DFT results

PET-OMAD-S+D3(BJ) (machine-learned potential) predicts that the (1 1 0) surface plane of MgO (film 10.5 angstroms in thickness) has a specific surface energy of 2.90 J m⁻². Measurements on MgO (Fm-3m) find a mean surface energy of 0.957 J/m² (surface free energy, from surface enthalpy and entropy, powder heat capacity calorimetry).
SevenNet-0 (machine-learned potential) predicts that the (110) surface of zinc-blende GaN [F-43m] (9.5 Å film) has a specific surface energy of 1.58 J m⁻².
MACE-MPA-0 (machine-learned potential) gives the (1 1 0) surface plane of Pt3Cu [Pmmm, orthorhombic] (film 4.5 angstroms in thickness) a specific surface energy of 1.48 J m⁻².
SevenNet-0 (machine-learned potential) predicts that the (100) surface of Ca4Bi2O [I4/mmm] (9.4 Å film) has a specific surface energy of 0.53 J m⁻².
LDA gives the (10-11) surface plane of B6P [R-3m, rhombohedral] (film 9.5 angstroms in thickness) a specific surface energy of 3.68 J m⁻².
r2SCAN gives the (10-10) surface plane of Ta2NbC3 [P-3m1, trigonal] (film 5.4 angstroms in thickness) (remark: doubtful: it includes the strain energy of another functional's geometry) a specific surface energy of 3.36 J m⁻².
r2SCAN gives the (1 0 0) surface plane of Sr2TiSnO6 [I4/m, tetragonal] (film 8.4 angstroms in thickness) a specific surface energy of 1.28 J m⁻².
PBE predicts that the (1 0 0) surface plane of MnP-type NiSi (film 5.1 angstroms in thickness) (remark: doubtful: it includes the strain energy of another functional's geometry) has a specific surface energy of 2.10 J m⁻².
MEAM (force field) predicts that the (0 0 1) surface plane of Ti2Pd3 [Cmcm, orthorhombic] (film 9.3 angstroms in thickness) has a specific surface energy of 2.05 J m⁻².
PBEsol gives the (110) surface of MgGeP2 [I-42d] (6.2 Å film) (remark: doubtful: it includes the strain energy of another functional's geometry) a specific surface energy of 0.84 J m⁻².
PBE predicts that the (1 0 0) surface plane of CoCuSi2 [Pmn2_1, orthorhombic] (film 10.2 angstroms in thickness) has a specific surface energy of 1.63 J m⁻².
BLYP gives the (10-11) surface plane of tistarite (Ti2O3) (film 6.3 angstroms in thickness) (remark: doubtful: it includes the strain energy of another functional's geometry) a specific surface energy of 1.47 J m⁻².
RPBE predicts that the (0 1 0) surface plane of Ge2SiC3 [Cm, monoclinic] (film 9.6 angstroms in thickness) (remark: doubtful: it includes the strain energy of another functional's geometry) has a specific surface energy of 0.86 J m⁻².
LDA predicts that the (101) surface of TlSe-type TlInTe2 [I4/mcm] (5.4 Å film) has a specific surface energy of 0.29 J m⁻².
PET-OMat-S (machine-learned potential) gives the (0 1 0) surface plane of TaWMo [Fmm2, orthorhombic] (film 6.9 angstroms in thickness) a specific surface energy of 2.84 J m⁻².
PBE predicts that the (11-20) surface plane of CGeSi6 [P3m1, trigonal] (film 9.2 angstroms in thickness) has a specific surface energy of 0.61 J m⁻².
rigid-ion Morse (force field) gives the (0 1 0) surface plane of ordered Sn0.5Ge0.5O2 [P2_1/c, monoclinic] (film 9.8 angstroms in thickness) a specific surface energy of 2.04 J m⁻².
PBEsol predicts that the (1 1 0) surface plane of ZnTe (film 8.7 angstroms in thickness) (remark: doubtful: it includes the strain energy of another functional's geometry) has a specific surface energy of 0.41 J m⁻². Experimentally, it has a surface energy of 0.56 J/m² ((110) face, fracture energy, fracture experiments).
PBEsol predicts that the (0001) surface plane of WPb2 [P6_222, hexagonal] (film 5.0 angstroms in thickness) has a specific surface energy of 0.56 J m⁻².
MACE-MPA-0 (machine-learned potential) gives the (11-20) surface of NiCu2Al [R-3m] (3.9 Å film) a specific surface energy of 1.41 J m⁻².
PET-OMat-S (machine-learned potential) predicts that the (1 1 0) surface plane of In2Si2O7 [C2/m, monoclinic] (film 15.6 angstroms in thickness) has a specific surface energy of 0.80 J m⁻².
PBEsol predicts that the (0 1 0) surface plane of ordered W0.2Mo0.8 [Fmmm, orthorhombic] (film 4.4 angstroms in thickness) has a specific surface energy of 3.09 J m⁻².
PET-MAD-S 1.6 (machine-learned potential) predicts that the (11-20) surface plane of Pb5SSe2Te2 [R3m, rhombohedral] (film 4.4 angstroms in thickness) has a specific surface energy of 0.21 J m⁻².
PBE predicts that the (11-20) surface plane of VWCN [R3m, rhombohedral] (film 4.6 angstroms in thickness) has a specific surface energy of 2.35 J m⁻².
MACE-MPA-0 (machine-learned potential) predicts that the (100) surface of NbSiAs [P4/nmm] (10.4 Å film) has a specific surface energy of 1.87 J m⁻².
PET-MAD-S 1.6 (machine-learned potential) predicts that the (1 1 0) surface plane of Heusler TiRu2Al (film 8.5 angstroms in thickness) has a specific surface energy of 2.75 J m⁻².
PBEsol gives the (0 1 0) surface plane of ordered Hf0.5Zr0.5O2 [Pmmn, orthorhombic] (film 5.4 angstroms in thickness) a specific surface energy of 1.84 J m⁻².
PBEsol predicts that the (11-20) surface plane of TlYS2 [R-3m, rhombohedral] (film 7.9 angstroms in thickness) has a specific surface energy of 0.69 J m⁻².
PET-MAD-S 1.6 (machine-learned potential) predicts that the (11-20) surface plane of LiNbS3 [R3c, rhombohedral] (film 12.6 angstroms in thickness) has a specific surface energy of 0.34 J m⁻².
PBEsol predicts that the (1 0 0) surface plane of GeSc2S4 [I-4m2, tetragonal] (film 7.8 angstroms in thickness) has a specific surface energy of 0.45 J m⁻².
MACE-MPA-0 (machine-learned potential) predicts that the (0 1 0) surface plane of Al2AsN [Cm, monoclinic] (film 3.6 angstroms in thickness) has a specific surface energy of 0.42 J m⁻².
PBEsol predicts that the (11-20) surface of AlB2-type TiB2 [P6/mmm] (9.1 Å film) has a specific surface energy of 4.43 J m⁻².